{"formula": "germanium", "sg": "Fd-3m", "case": "interstitial boron atom at a 90° Shockley partial dislocation, Burgers vector 1/6⟨112⟩, line along ⟨110⟩, glide plane (111), core structure: glide set, with the double-period reconstruction, one defect per 16.1 Å of line", "xc": "HSE06 on r2SCAN geometries", "remark": "not checked against measurements; an electronic state is unsure", "thermodynamically stable defect charge state at the core, midgap Fermi level [e]": -1, "lowest-formation-energy charge state in the bulk crystal, EF at midgap [e]": 1, "charge transition level ε(0/-1) at the dislocation core, relative to the bulk VBM [eV]": 0.19, "Fermi level above the bulk VBM at which the defect in the bulk changes between charge states +1 and -1 [eV]": 0.51}
{"formula": "hydroxylated rutile-SnO2(110) carrying 4.7 terminal OH nm⁻² and 4.7 bridging OH nm⁻²", "case": "reaction O-GaEt2* + H2O → O-GaEt(OH)* + C2H6 (co-reactant's ligand exchange; following O-H* + GaEt3 → O-GaEt2* + C2H6; the grafted Ga is bonded to one O and one OH of the surface), in-plane supercell area 1.29 nm²", "xc": "r2SCAN+rVV10", "remark": "sensitive to the slab's thickness", "Ga-O internuclear distance across the new bond in the optimized product structure [angstrom]": 1.84, "H-O internuclear distance across the new bond in the optimized product structure [angstrom]": 1.06}
{"formula": "bare a-InGaZnO4 surface", "case": "C atom (bonded to H and 2 C, and to Zn of the surface; one of 2 alike) of adsorbed InCp (with a ligand detached from its metal), coverage 0.86 × 10¹⁴ cm⁻²", "xc": "r2SCAN ΔSCF on r2SCAN+rVV10 geometries", "remark": "not checked against measurements; one small patch, and a learned potential made the glass; partly dissociated, with a bond stretched by over 18%", "core-level C 1s binding-energy shift (relative to C bonded to H, 2 C and In in gaseous InCp) [eV]": 0.05, "initial-state part of the C 1s shift (relative to C bonded to H, 2 C and In in gaseous InCp) [eV]": 1.05, "final-state (screening) part of the C 1s shift (relative to C bonded to H, 2 C and In in gaseous InCp) [eV]": -1.00}
{"formula": "gaseous isopropylamine (iPrNH2)", "case": "C atom (bonded to H, N and 2 C), isolated, in vacuum", "xc": "all-electron r2SCAN ΔSCF on r2SCAN+rVV10 geometries", "XPS chemical shift of C 1s vs. C bonded to 4 H in CH4(g) [eV]": 0.61}
{"formula": "Ru2Al3", "sg": "I4/mmm", "case": "Mg on Ru's site", "xc": "optB86b-vdW on r2SCAN geometries", "remark": "not checked against measurements", "dissolution energy of Mg with elemental bulk Mg and Ru as reference states [eV]": 1.93}
{"formula": "solid Fe(C9H10BN6)2 (C9H10BN6 has SMILES c1cnn([BH-](n2cccn2)n2cccn2)c1)", "case": "molecular crystal, space group P42/ncm, 4 formula units per primitive cell", "xc": "PBE0-D4//rev-vdW-DF2", "remark": "the same calculation in rev-vdW-DF2 missed its lab check on differences between like compounds; melting and decomposition are ignored; this method overstates metal-organics' vapor pressures, on average over tenfold", "decimal logarithm of the saturated vapour pressure in Pa at 25 °C": -7.1, "decimal logarithm of the saturated vapour pressure in Pa at 175 °C": 0.7, "decimal logarithm of the saturated vapour pressure in Pa at 225 °C": 2.3, "decimal logarithm of the saturated vapour pressure in Pa at 275 °C": 3.5, "sublimation temperature at 1 Torr vapor pressure [K]": 493}
{"formula": "hydrolysis of the Si-Si bond in Si(SiH3)(OH)2-SiH3 (a cluster model of silicon) in aqueous solution", "case": "1 additional explicit water molecule(s), neat water, associative pathway", "xc": "ωB97M-V/C-PCM//B3LYP-D4", "remark": "this method missed its lab check; the change with temperature is unreliable", "common logarithm of the transition-state theory (TST) rate per bond per second in pure water at 80 °C": -5.4, "common logarithm of the transition-state theory (TST) rate per bond per second in pure water at 160 °C": -3.3}
{"formula": "a-Al2O3 surface, OH coverage 7.2 nm⁻²", "case": "etch step *Al + *OH + HF(g) → *Al-F + H2O(g) (HF turning OH into H2O), 1.11 nm² slab cell", "xc": "HSE06-D3(BJ)//r2SCAN+rVV10", "remark": "not checked against measurements; one patch of a glass that a learned potential made; the surface is metastable, as it has a lower form", "energy of the separated products relative to the separated reactants, at the most favourable site found [eV]": -0.68}
{"formula": "the reaction Si2H6* → 2 SiH3* on Co/Si-terminated CoSi(100) precovered with 3.4 CH2CHCH2 per nm²", "case": "1.17 nm² cell", "xc": "optB88-vdW//rev-vdW-DF2", "remark": "the same calculation in rev-vdW-DF2 missed its lab check on clean surfaces' barriers; the layer rearranges into a higher form than its reference, and a lower one may exist; an adsorbed state may be short-lived; it may split as it lands; only an estimate, as no saddle converged", "energy barrier for the surface reaction from the adsorbed initial state [eV]": 0.95}
{"formula": "restructured form of adsorbate-free C54-TiSi2(001) after adsorbing 11.5 O per nm²", "case": "1.57 nm² slab cell", "xc": "r2SCAN+rVV10", "remark": "a rebuilt layer, which a real surface needn't reach; r2SCAN+rVV10's magnetism here may be an artefact", "mean Bader charge (added O bonded to 1 Si and 2 Ti, with at least one of those over 0.6 Å above it) [e]": -1.52, "mean O-Ti bond length (added O bonded to 1 Si and 2 Ti, with at least one of those over 0.6 Å above it) [Å]": 2.052, "mean O-Si bond length (added O bonded to 1 Si and 2 Ti, with at least one of those over 0.6 Å above it) [Å]": 1.654}
{"formula": "amorphous indium gallium oxide with an atomic In:Ga ratio of 3:1", "case": "H atom (of a hydroxyl; nearest O at 0.969 and 2.19 Å; its O has Ga at 2.24 Å (which has 6 O), In at 2.26 Å (5 O), In at 2.28 Å (6 O)) at interstitial H (charge -1; as a hydroxyl; nearest metals Ga at 2.4 Å, In at 2.6 Å, In at 2.7 Å, In at 2.8 Å and In at 2.9 Å)", "xc": "HSE06 on r2SCAN geometries", "remark": "such values missed their lab check, which had only other elements; a learned potential made the glass; metals trap two of the electrons, and in HSE06 such forms are almost never as stable as charge +1; includes a lasting rearrangement of the glass", "²H quadrupole coupling C_Q (eQV_zz/h) [MHz]": 0.288, "electric-field-gradient (EFG) asymmetry η": 0.03}
{"formula": "adsorbate-free Ru (0001) facet", "case": "F atom (bonded to Ti, and to Ru of the surface; F-Ti 1.91 Å, F-surface Ru 2.13 Å) of intact adsorbed TiF4, coverage 0.99 × 10¹⁴ cm⁻²", "xc": "r2SCAN ΔSCF on r2SCAN+rVV10 geometries", "remark": "its lab check passed, but had no case like this", "F 1s BE (vs. EF, one-point calibration to experiment) [eV]": 684.11}
{"formula": "transition state for SiCl3(CH2CH2CH3) + Si(OH)(OSiH3)3 → SiCl2(OH)(CH2CH2CH3) + SiCl(OSiH3)3 in the gas phase", "case": "singlet path; second reactant: a molecular model of a lone silanol; surface modeled: silica", "xc": "ωB97X-D3(BJ)", "magnitude of ν_imag [cm⁻¹]": 22}
{"formula": "amorphous indium gallium zinc oxide with an atomic ratio of In:Ga:Zn = 2:1:1", "case": "Ga atom (with a share of the trapped electrons; neighbours O at 1.85, 1.85 and 1.99 Å; nearest metal Ga at 2.41 Å; 1.76 Å from the defect) at an O vacancy with one H 2.2 Å away (charge -1; as H on metal; the missing O was bonded to 1 In and 2 Ga; the metals nearest to the vacant site are Ga at 1.0 Å, Ga at 1.8 Å, In at 2.7 Å, In at 3.0 Å and Zn at 3.4 Å)", "xc": "LAK on r2SCAN geometries", "remark": "such values missed their lab check; a learned potential made the glass; metals trap two of the electrons, and in HSE06 such forms are almost never as stable as charge +1", "C_Q(⁷¹Ga) [MHz]": 26.5, "electric-field-gradient (EFG) asymmetry η": 0.34}
{"formula": "wurtzite GaN", "sg": "P63mc", "case": "Sc on Ga's site next to interstitial Be, charge +2, atom: Sc with 4 N at 2.05 to 2.16 Å, part of the defect", "xc": "r2SCAN", "QTAIM atomic charge of Sc in the ground state [e]": 1.89}
{"formula": "monoclinic hafnia", "sg": "P2_1/c", "case": "Lu-on-Hf substitution, charge +1, spin 1, about C1 symmetry, nucleus: O with 3 Hf at 2.04 to 2.17 Å, 2.72 Å from the atom with the most spin", "xc": "HSE06", "remark": "a lower, rearranged state exists", "isotropic part of the ¹⁷O hyperfine tensor [MHz]": -6.10, "¹⁷O anisotropic HFCC A_aniso (A∥ = A_iso + 2A_aniso) [MHz]": -6.13, "¹⁷O quadrupolar coupling constant CQ [MHz]": -1.38, "EFG asymmetry (Vxx − Vyy)/Vzz": 0.56, "net spin within the atom's Voronoi cell [electrons]": 0.073, "l = 0 projected spin population in the atom's PAW sphere [electrons]": 0.002}
{"formula": "the reaction Si2H6* → 2 SiH3* on Si-terminated NbSi2(10-12) precovered with 6.5 Br per nm²", "case": "1.53 nm² cell", "xc": "r2SCAN+rVV10//rev-vdW-DF2", "remark": "the same calculation in rev-vdW-DF2 missed its lab check on clean surfaces' barriers; the surface itself rearranges; the layer rearranges into a higher form than its reference, and a lower one may exist; only an estimate, as no saddle converged; it binds differently on the clean surface; the clean surface's value is doubtful", "transition-state destabilisation relative to the clean surface, both energies referenced to the gas (positive = less stable) [eV]": 2.24}
{"formula": "S on Si's site near the interface of pseudomorphic Si0.75Ge0.25 on Si(001)", "case": "2.1 Å into Si from interface 1, 4-fold Si-coordinated site", "xc": "HSE06", "remark": "one site in one model; this method missed its lab check", "energy of the +2/+1 transition level relative to the valence-band edge of Si0.75Ge0.25 [eV]": 0.21, "distance below the Si0.75Ge0.25 CBM of the Fermi level at which charge states +2 and +1 have equal formation energy [eV]": 0.70, "Fermi energy relative to the Si VBM at which charge states +2 and +1 are equally stable [eV]": 0.48, "EC − Et (+2/+1, Si) [eV]": 0.65, "energy of the +1/0 transition level relative to the valence-band edge of Si0.75Ge0.25 [eV]": 0.69, "distance below the Si0.75Ge0.25 CBM of the Fermi level at which charge states +1 and 0 have equal formation energy [eV]": 0.22}
{"formula": "β-Si3N4(0001) (6.0 NH2/nm², 6.0 NH/nm²)", "case": "C atom (in a molecule with no bond to the surface; bonded to H and 2 C) of intact adsorbed 2,2,6,6-tetramethyl-3,5-heptanedione (enol), coverage 0.67 × 10¹⁴ cm⁻²", "xc": "r2SCAN ΔSCF on r2SCAN+rVV10 geometries", "remark": "not checked against measurements", "core-level C 1s binding-energy shift (relative to C bonded to H and 2 C in gaseous Hthd) [eV]": -0.65, "initial-state part of the C 1s shift (relative to C bonded to H and 2 C in gaseous Hthd) [eV]": 0.10, "final-state (screening) part of the C 1s shift (relative to C bonded to H and 2 C in gaseous Hthd) [eV]": -0.75}
{"formula": "bare Pt(111)", "case": "surface Pt atom (bonded to 9 Pt, and to Hf of the adsorbate; 0.1 Å above the adsorbate-free surface's top heavy atom; one of 2 alike) beside intact adsorbed Hf(NMe2)4, coverage 0.94 per nm²", "xc": "r2SCAN on r2SCAN+rVV10 geometries", "atoms-in-molecules (AIM) charge on Pt in the ground state [e]": -0.29, "final-state partial charge on Pt from Bader analysis, including the charge of the core hole [e]": -0.19}
{"formula": "reaction SiF* + H* → HF* + Si* on Si-terminated ZrSi2(021) (axes c < a < b)", "xc": "rev-vdW-DF2", "remark": "this method missed its lab check", "ΔE‡ from the separately adsorbed reactants [eV]": 2.35}
{"formula": "polar orthorhombic (Pca21) ZrO2 with Ga on 6.25% of the cation sites and compensating vacancies on 1.56% of the O sites", "case": "(001) film at +1% biaxial strain, one quasi-random Zr30Ga2O63 cell, uniform polarization reversal with oxygen crossing the cation planes, through Pbcm", "xc": "PBEsol", "remark": "not checked against measurements", "polarization reversal barrier [meV per formula unit]": 138.1, "ΔE(reversed − initial), same dopant site occupancy [meV per formula unit]": 7.8, "half of the polarisation reversal 2P_s along the c-axis [μC/cm²]": 71.9}
{"formula": "intermediate in the aqueous oxidation of the Si-H bond of Si(OSiH3)2(SiH3)-H (a cluster model of silicon's native oxide) by ClO⁻", "case": "3 further explicit waters, etchant at 1 mol/L, multistep oxidation; at this point: adduct", "xc": "ωB97M-V/SMD//B3LYP-D4", "Wiberg bond index of the Si–H bond to the leaving group": 0.85, "net atomic charge of the silicon centre from intrinsic atomic orbitals [e]": 1.23, "q_IAO(leaving H) [e]": -0.21}
{"formula": "near-interface N interstitial in Si4O5N2/Si(001)", "case": "1.5 Å on the Si side of interface 2, coordinated by 3 Si at charge +1 and by 2 Si at charge -1", "xc": "r2SCAN", "remark": "one site in one model; includes a wider rearrangement of the stack; its rebonding leaves an atom further out short of a bond; the same calculation in HSE06 missed its lab check", "Fermi energy relative to the Si VBM at which charge states 0 and -1 are equally stable [eV]": 0.57}
{"formula": "BN(C(CH3)(NCH3))(CH3)* → Me-amd* + B* on Co(0001)", "case": "Me-amd: N,N'-dimethylacetamidinate", "xc": "harmonic transition-state theory on optB88-vdW//rev-vdW-DF2", "remark": "the same calculation in rev-vdW-DF2 missed its lab check on barriers", "log10(k1/s⁻¹), forward step, T = 200 °C": -3.7, "log10(k1/s⁻¹), forward step, T = 300 °C": -0.9, "log10(k1/s⁻¹), forward step, T = 400 °C": 1.1, "log₁₀(k_−1/s⁻¹), reverse step, per site with θ = 1 for each reacting adsorbate, T = 300 °C": 9.6}
{"formula": "(11-20) surface of AlN, otherwise clean", "case": "reaction H2(g) + Cl* → H* + HCl(g) (exchange with a surface group; the molecule's H atom bonds to the surface group's Cl atom, and the rest of the molecule stays on the surface) at a surface Al atom, H adsorbed on a neighboring N atom, simulation cell of 1.07 nm²", "xc": "r2SCAN+rVV10", "remark": "its k-points omit Γ, so the gap may be too wide", "highest occupied level of the slab relative to the vacuum level before the reaction [eV]": -6.22, "E_LUMO − E_vac of the slab before reaction [eV]": -2.64, "ε_HOMO of the product slab relative to the vacuum level after removal of any volatile product [eV]": -5.78, "vacuum-referenced LUMO level of the slab after the step and desorption of any gaseous product [eV]": -2.36}
{"formula": "reaction SiN(CH3)2* → N(CH3)2* + Si* on Mo/Si-terminated tetragonal MoSi2(110)", "xc": "harmonic transition-state theory on r2SCAN+rVV10//rev-vdW-DF2", "remark": "the same calculation in rev-vdW-DF2 missed its lab check on barriers", "log10(k1/s⁻¹), forward step, T = 200 °C": 6.2, "log10(k1/s⁻¹), forward step, T = 300 °C": 7.4, "log10(k1/s⁻¹), forward step, T = 400 °C": 8.3, "log₁₀(k_−1/s⁻¹), reverse step, per site with θ = 1 for each reacting adsorbate, T = 300 °C": 6.2}
{"formula": "Ge_2O≡Ge• dangling bond with added SH, near the HfO2/Ge(001) interface", "case": "d = 0.3 Å into Ge, interface 2: lower Ge(001)/HfO2", "xc": "TASK", "remark": "one site in one model; a metastable level in HSE06; a lower structure may be missing; the passivant also bonds to other atoms; the same calculation in HSE06 missed its lab check", "Fermi energy relative to the Ge VBM at which charge states +2 and +1 are equally stable [eV]": 0.60}
{"formula": "amorphous TiO2", "case": "reaction Ti-O + HCl → Ti-Cl + H-O of one molecule with one Ti-O bond, at one 1.92 Å bond picked as typical, with the attacked Ti bonded to 6 O, and the leaving O to 3 Ti at angles of 102° and 160° to the bond, in the product", "xc": "r2SCAN+rVV10", "remark": "a learned potential made the glass; other bonds change too; the molecule splits at another bond first; the attacked bond doesn't fully break", "Ti–O distance for the scissile bond (attacked to departing atom) [angstrom]": 2.08, "interatomic distance from the attacked Ti center to the Cl of the reacting molecule [angstrom]": 2.72, "Cl–H distance (Cl from the molecule, H the transferred atom) [angstrom]": 3.41, "distance of the transferred hydrogen atom from the leaving oxygen atom [angstrom]": 0.98}
{"formula": "wet-etch reaction in which aqueous OH⁻ breaks the Si-Si bond of silicon modeled as a SiH(SiH3)2-SiH3 cluster", "case": "1 further explicit water, etchant at 1 mol/L, associative path", "xc": "ωB97M-V/C-PCM//B3LYP-D4", "remark": "this method missed its lab check; with so few waters the separated reactants lie too high, so the etchant seems too reactive", "ΔG of the reactant complex vs. separated reactants (25 °C) [kJ mol⁻¹]": 32.6, "ΔG of TS1 for Si-O bond formation at 25 °C with respect to the separate reactants [kJ mol⁻¹]": 16.5, "ΔG of the first intermediate (adduct) vs. separated reactants at 25 °C [kJ mol⁻¹]": -13.3, "ΔG‡ of TS2 (Si–Si scission, 25 °C) measured from the separated reactants [kJ mol⁻¹]": 2.9, "free energy of intermediate 2, with the bond cleaved and a new group on the centre, relative to the isolated reactants at 25 °C [kJ mol⁻¹]": -5.7, "G_rel of the 3rd TS (H transfer, T = 25 °C, zero at separated reactants) [kJ mol⁻¹]": -0.8}
{"formula": "bare InP(111)A-(2×2)", "case": "neutral C atom on P's site, in-plane supercell area 1.80 nm²", "xc": "r2SCAN+rVV10", "remark": "this method missed its lab check; a carrier lies partly on the slab's underside; its electronic state is in doubt", "layer-6-to-layer-2 fourfold-site segregation energy, negative if favourable [eV]": 0.14}
{"formula": "As on Ga's site with added H near the interface of Al2O3 on As-terminated In0.5Ga0.5As(001)", "case": "5.5 Å beneath the top (001) surface of In0.5Ga0.5As, As-terminated, in contact with Al2O3, interface 1", "xc": "HSE06", "remark": "one site in one model", "total spin magnetisation in charge state -1 [μ_B]": 0.00}